- Ba2RuTiO6 (space group P4/mmm): PBEsol mean atomic volume 12 Å³ per atom